First-principles data

[transition-state theory on rev-vdW-DF2//r2SCAN+rVV10] a-Si3N4 with an areal density of 4.3 per nm² for NH2 and 4.3 per nm² for NH, reaction N-H* + CoCp2 → N-Co(C5H5)* + CpH (CoCp2 = bis(cyclopentadienyl)cobalt), 1.16 nm² surface unit cell, gas-phase pressure of 10 Pa (remark: this method missed its lab check on sticking probabilities; a lower path may exist; a spin crossing wasn't calculated; its edge-sharing tetrahedra may be unusually reactive; one patch of a glass that a learned potential made; the slab has a lower form): Arrhenius activation energy for reaction from the adsorbed state (250 °C) = 1.32 eV, common logarithm of the forward reaction rate coefficient (per second, from the adsorbed state) at 250 °C = -1.3, lg(k_rev/s⁻¹), T = 250 °C = 5.8, base-10 logarithm of the reactive sticking coefficient, 250 °C = -16.2
[transition-state theory on rev-vdW-DF2//r2SCAN+rVV10] bare W(110), reaction Hf(NMe2)4 → C8H23HfN4* + H* (by C-H scission; Hf(NMe2)4 = tetrakis(dimethylamido)hafnium) at a full inhibitor layer of (dimethylamino)trimethylsilane (bound by SiMe3(NMe2) → SiC5H14N* + ½ H2; 2.0 per nm²), 1.48 nm² cell, gas at 10 Pa (remark: not checked against measurements; an unconfirmed saddle; the inhibitors move aside, over an unknown barrier; with estimated vibrations): Arrhenius activation energy for reaction from the adsorbed state (250 °C) = 0.79 eV, common logarithm of the forward reaction rate coefficient (per second, from the adsorbed state) at 250 °C = 0.9, lg(k_rev/s⁻¹), T = 250 °C = 7.8, base-10 logarithm of the reactive sticking coefficient, 250 °C = -13.8
[transition-state theory on optB88-vdW//r2SCAN+rVV10] bare tetragonal W2N(001), of the β-Mo2N type, reaction SiMe3(NMe2) → C5H14NSi* + H* (by C-H scission, on the surface's metal atoms; SiMe3(NMe2) = (dimethylamino)trimethylsilane), 1.46 nm² cell, gas at 10 Pa (remark: r2SCAN+rVV10 missed its lab check on sticking probabilities; a structure isn't fully relaxed; its electronic state is in doubt; the slab has a lower form): Arrhenius activation energy for reaction from the adsorbed state (250 °C) = 0.48 eV, common logarithm of the forward reaction rate coefficient (per second, from the adsorbed state) at 250 °C = 7.6, lg(k_rev/s⁻¹), T = 250 °C = -1.3, base-10 logarithm of the reactive sticking coefficient, 250 °C = 0.0
[transition-state theory on rev-vdW-DF2//r2SCAN+rVV10] non-crystalline Al2O3 with 7.2 surface OH groups per square nanometer, reaction [C2H5O]* + MoCl5 → Cl* + [C2H5O]MoCl4 at a full inhibitor layer of ethanol (bound by EtOH + OH* → C2H5O* + H2O; 5.4 per nm²), 1.11 nm² surface unit cell, gas-phase pressure of 10 Pa (remark: not checked against measurements; from a constrained structure, not a true saddle; one patch of a glass that a learned potential made; the slab has a lower form; with estimated vibrations): Arrhenius activation energy for reaction from the adsorbed state (400 °C) = 0.52 eV, common logarithm of the forward reaction rate coefficient (per second, from the adsorbed state) at 400 °C = 9.3, base-10 logarithm of the reactive sticking coefficient, 400 °C = -4.9
[transition-state theory on HSE06-D3(BJ)//r2SCAN+rVV10] amorphous SiO2 with 4.1 OH per nm², reaction O-H* + MoO2Cl2 → O-MoO2Cl* + HCl at a full inhibitor layer of dichlorodimethylsilane (bound by SiMe2Cl2 + H* → SiC2H6Cl* + HCl; 2.8 per nm²), 1.45 nm² cell, gas at 10 Pa (remark: not checked against measurements; one patch of a glass that a learned potential made; the slab has a lower form; with estimated vibrations): Arrhenius activation energy for reaction from the adsorbed state (400 °C) = 0.86 eV, common logarithm of the forward reaction rate coefficient (per second, from the adsorbed state) at 400 °C = 5.4, lg(k_rev/s⁻¹), T = 400 °C = 11.1, base-10 logarithm of the reactive sticking coefficient, 400 °C = -7.9
[transition-state theory on rev-vdW-DF2//r2SCAN+rVV10] clean Ru(0001), reaction Ta(NMe2)5 → C10H29N5Ta* + H* (by C-H scission; Ta(NMe2)5 = pentakis(dimethylamido)tantalum) at a full inhibitor layer of (dimethylamino)trimethylsilane (bound by SiMe3(NMe2) → SiC5H14N* + ½ H2; 1.9 per nm²), less one molecule per cell,, 1.57 nm² surface unit cell, gas-phase pressure of 10 Pa (remark: not checked against measurements; with estimated vibrations): Arrhenius activation energy for reaction from the adsorbed state (250 °C) = 0.59 eV, common logarithm of the forward reaction rate coefficient (per second, from the adsorbed state) at 250 °C = 3.9, lg(k_rev/s⁻¹), T = 250 °C = 3.5, base-10 logarithm of the reactive sticking coefficient, 250 °C = -5.6
[transition-state theory on optB88-vdW//r2SCAN+rVV10] model native oxide of W: a-WO3, 4.1 OH nm⁻², reaction [C4H9S]* + MoO2Cl2 → Cl* + [C4H9S]MoO2Cl at a full inhibitor layer of butanethiol (bound by BuSH + OH* → C4H9S* + H2O; 4.1 per nm²), less one molecule per cell,, 1.46 nm² surface unit cell, gas-phase pressure of 10 Pa (remark: not checked against measurements; from a constrained structure, not a true saddle; one patch of a glass that a learned potential made; with estimated vibrations): Arrhenius activation energy for reaction from the adsorbed state (400 °C) = 1.28 eV, common logarithm of the forward reaction rate coefficient (per second, from the adsorbed state) at 400 °C = 3.7, base-10 logarithm of the reactive sticking coefficient, 400 °C = -7.1
[transition-state theory on optB88-vdW//r2SCAN+rVV10] non-crystalline Ta2O5 with 4.7 surface OH groups per square nanometer, reaction O-H* + HfCl4 → O-HfCl3* + HCl at a full inhibitor layer of acetylacetone (enol) (bound by Hacac + OH* → C5H7O2* + H2O; 3.1 per nm²), 1.27 nm² surface unit cell, gas-phase pressure of 10 Pa (remark: not checked against measurements; one patch of a glass that a learned potential made; the slab has a lower form; with estimated vibrations): Arrhenius activation energy for reaction from the adsorbed state (250 °C) = 0.67 eV, common logarithm of the forward reaction rate coefficient (per second, from the adsorbed state) at 250 °C = 6.7, lg(k_rev/s⁻¹), T = 250 °C = 5.7, Arrhenius activation energy for desorption of the gaseous product at 250 °C = 0.40 eV, base-10 logarithm of the product desorption rate constant in s⁻¹ at 250 °C = 11.6, base-10 logarithm of the reactive sticking coefficient, 250 °C = 0.0
[transition-state theory on HSE06-D3(BJ)//r2SCAN+rVV10] hydroxylated m-ZrO2(-111) slab carrying 4.5 bridging OH per nm², reaction O-H* + RuCp2 → O-Ru(C5H5)* + CpH (RuCp2 = bis(cyclopentadienyl)ruthenium), 1.33 nm² surface unit cell, gas-phase pressure of 10 Pa (remark: r2SCAN+rVV10 missed its lab check on sticking probabilities): Arrhenius activation energy for reaction from the adsorbed state (250 °C) = 2.19 eV, common logarithm of the forward reaction rate coefficient (per second, from the adsorbed state) at 250 °C = -8.9, lg(k_rev/s⁻¹), T = 250 °C = 7.2, base-10 logarithm of the reactive sticking coefficient, 250 °C = -16.4
[transition-state theory on r2SCAN+rVV10] clean Cu(111), reaction [CH3O3S]* + Ru(EtCp)2 → EtCp* + [CH3O3S]Ru(EtCp) (Ru(EtCp)2 = bis(ethylcyclopentadienyl)ruthenium) at a full inhibitor layer of methanesulfonic acid (bound by MeSO3H → CH3SO3* + ½ H2; 5.4 per nm²), 1.48 nm² surface unit cell, gas-phase pressure of 10 Pa (remark: not checked against measurements; a higher saddle may lie on the way; a surface atom is drawn up, over an unknown barrier; an inhibitor lifts off the surface, over an unknown barrier; from a constrained structure, not a true saddle; the reference layer relaxed to a lower form; the true top may be higher; with estimated vibrations): Arrhenius activation energy for reaction from the adsorbed state (250 °C) = 4.02 eV, log10 of the first-order pre-exponential factor for reaction of the adsorbed species in s⁻¹ at 250 °C = 13.9, common logarithm of the forward reaction rate coefficient (per second, from the adsorbed state) at 250 °C = -24.9, base-10 logarithm of the reactive sticking coefficient, 250 °C = -37.8
[transition-state theory on optB88-vdW//r2SCAN+rVV10] amorphous HfO2 with 6.7 OH per nm², reaction Hf(NEtMe)4 → HfC12H32N4(H)* (in which the surface's O-H bond parts, with what it took from the surface in brackets; Hf(NEtMe)4 = tetrakis(ethylmethylamido)hafnium) at a full inhibitor layer of butylphosphonic acid (bound by BuPO3H2 + OH* → PC4H10O3* + H2O; 3.3 per nm²), less one molecule per cell,, 1.19 nm² cell, gas at 10 Pa (remark: not checked against measurements; from a constrained structure, not a true saddle; one patch of a glass that a learned potential made; with estimated vibrations): Arrhenius activation energy for reaction from the adsorbed state (250 °C) = 0.01 eV, common logarithm of the forward reaction rate coefficient (per second, from the adsorbed state) at 250 °C = 9.3, lg(k_rev/s⁻¹), T = 250 °C = 7.5, log10 of the forward turnover frequency in s⁻¹ at 250 °C, neglecting the reverse reaction = 4.1
[transition-state theory on r2SCAN+rVV10] bare TiN(100) surface, reaction CoCp(CO)2 → Co(CO)2* + C5H5* (CoCp(CO)2 = dicarbonyl(cyclopentadienyl)cobalt), 1.16 nm² surface unit cell, gas-phase pressure of 10 Pa (remark: this method missed its lab check on sticking probabilities; a higher saddle may lie on the way; a lower path may exist; the adsorbed molecule has a nearly broken bond; the saddle may be that of another motion): Arrhenius activation energy for reaction from the adsorbed state (250 °C) = 1.25 eV, log10 of the first-order pre-exponential factor for reaction of the adsorbed species in s⁻¹ at 250 °C = 12.5, common logarithm of the forward reaction rate coefficient (per second, from the adsorbed state) at 250 °C = 0.4, log10 of the forward turnover frequency in s⁻¹ at 250 °C, neglecting the reverse reaction = 0.4
[transition-state theory on optB88-vdW//r2SCAN+rVV10] clean Mo(110), reaction [C2H5O]* + Mo(CO)6 → [C2H5O]Mo(CO)5* + CO at a full inhibitor layer of ethanol (bound by EtOH → C2H5O* + ½ H2; 5.9 per nm²), less one molecule per cell,, 1.54 nm² surface unit cell, gas-phase pressure of 10 Pa (remark: not checked against measurements; a structure isn't fully relaxed; an upper limit; from a constrained structure, not a true saddle; other bonds change too; the reference layer relaxed to a lower form; the true top may be higher; with estimated vibrations): Arrhenius activation energy for reaction from the adsorbed state (250 °C) = 3.85 eV, common logarithm of the forward reaction rate coefficient (per second, from the adsorbed state) at 250 °C = -24.0, base-10 logarithm of the reactive sticking coefficient, 250 °C = -16.9
[transition-state theory on rev-vdW-DF2//r2SCAN+rVV10] amorphous MoO3, OH coverage 4.1 nm⁻² (native MoOx model), reaction O-H* + MoCl5 → O-MoCl4* + HCl at a full inhibitor layer of 3-hexyne (bound by hexyne + H* → C6H11*; 2.7 per nm²), less one molecule per cell,, 1.46 nm² surface unit cell, gas-phase pressure of 10 Pa (remark: not checked against measurements; from a constrained structure, not a true saddle; one patch of a glass that a learned potential made; the constraint may raise the top; the products lie above the transition state; with estimated vibrations): Arrhenius activation energy for reaction from the adsorbed state (400 °C) = 0.47 eV, common logarithm of the forward reaction rate coefficient (per second, from the adsorbed state) at 400 °C = 11.1, base-10 logarithm of the reactive sticking coefficient, 400 °C = -2.9